MeOH adsorbed on α-cristobalite SiO2(101) with 4.9 single silanols per nm², coverage 0.61 per nm², intact by rev-vdW-DF2//r2SCAN+rVV10 (remark: the same calculation in r2SCAN+rVV10 missed its lab check) → Ead (negative values indicate attraction to the surface) -0.78 eV
TiCp2Cl2 adsorbed on bare Cu(111), coverage 1.14 per nm², intact by rev-vdW-DF2 (remark: the same calculation in r2SCAN+rVV10 missed its lab check) → Ead (negative values indicate attraction to the surface) -1.08 eV
adsorbed AlI on NiAl(110) (mixed Al/Ni termination, O precoverage 10.7 nm⁻²), surface cell area 0.94 nm² by r2SCAN+rVV10//rev-vdW-DF2 (remark: the same calculation in rev-vdW-DF2 missed its lab check on clean surfaces; the surface itself rearranges) → adsorption energy, with more negative values meaning stronger binding -4.38 eV, weakening of adsorption relative to the clean surface (positive if weaker) -1.42 eV
acetylacetone (enol) adsorbed on Si(110), with one H on each top Si atom, coverage 0.80 per nm², intact by HSE06-D3//r2SCAN+rVV10 (remark: not checked against measurements; at best metastable, as a reacted form is lower in r2SCAN+rVV10) → Ead (negative values indicate attraction to the surface) -0.46 eV
WF6 on am-HfO2 with a surface OH concentration of 6.7×10¹⁴ cm⁻², molecularly adsorbed at 0.84 per nm² by RPA@PBEsol//r2SCAN+rVV10 (remark: not checked against measurements; partly dissociated, with a bond stretched by over 18%; one small patch, and a learned potential made the glass; a bond of the surface opens) → Ead (negative values indicate attraction to the surface) -1.88 eV
thiophene adsorbed on bare Rh(111), molecularly adsorbed at 1.01 per nm² by r2SCAN+rVV10 (remark: this method missed its lab check; at best metastable, as a reacted form is lower in r2SCAN+rVV10) → Ead (negative values indicate attraction to the surface) -2.99 eV
CH3NH2 adsorbate on TaSi2(10-12), Si-terminated by r2SCAN+rVV10//rev-vdW-DF2 (remark: the same calculation in rev-vdW-DF2 missed its lab check) → adsorption energy, with more negative values meaning stronger binding -1.13 eV, formation energy relative to CH4(g), NH3(g) and H2(g) 0.02 eV
AlMe3 adsorbed on bare IrO2(110), coverage 0.83 per nm², intact by rev-vdW-DF2 (remark: the same calculation in r2SCAN+rVV10 missed its lab check; the thin slab distorts; counts from the monomer, though the vapour can be largely dimers; at best metastable, as a reacted form is lower in r2SCAN+rVV10) → Ead (negative values indicate attraction to the surface) -1.94 eV
HBr on Br/Mo(110) at an Br precoverage of 5.3 atoms/nm², surface cell area 1.12 nm² by r2SCAN+rVV10//rev-vdW-DF2 (remark: the same calculation in rev-vdW-DF2 missed its lab check on clean surfaces) → adsorption energy, with more negative values meaning stronger binding -0.38 eV, weakening of adsorption relative to the clean surface (positive if weaker) 0.21 eV
Pt(MeCp)Me3 adsorbed on bare monoclinic ZrO2(-111), molecularly adsorbed at 0.75 per nm² by rev-vdW-DF2//r2SCAN+rVV10 (remark: not checked against measurements) → Ead (negative values indicate attraction to the surface) -0.84 eV
cyclo[CH2CH2CH2CH2CHCH] adsorbed on Al-terminated Al3Ti(110) by RPBE//rev-vdW-DF2 (remark: the same calculation in rev-vdW-DF2 missed its lab check) → adsorption energy, with more negative values meaning stronger binding 0.16 eV, formation energy ΔEf with respect to gaseous CH4 and H2 6.18 eV
C2H4 adsorbed on Al-terminated θ-CuAl2(001) by RPBE//rev-vdW-DF2 (remark: the same calculation in rev-vdW-DF2 missed its lab check) → adsorption energy, with more negative values meaning stronger binding -0.69 eV, formation energy ΔEf with respect to gaseous CH4 and H2 1.74 eV